DFT results

[HSE06@PBE] WZ AlAs, (11-20) face, t_film = 8.0 Å: calculated band gap = 2.35 eV; vs observed: bulk AlAs (cubic, F-43m): band gap 2.16 eV (indirect)
[GGA-PBE] FePd3 (Pmmm): net moment = 1.01 μB/atom; vs observed: FePd3 (Cu3Au type, Pm-3m): saturation moment per atom 1.09 μB (0 K, ordered state)
[r²SCAN] HfSF2 (P4/mmm): lattice constant a = 4.133 Å, lattice constant c = 4.837 Å
[DFT-LDA] A-type Sc2O3: calculated band gap = 3.39 eV; vs observed: Sc2O3 (Ia-3): band gap 5.7 eV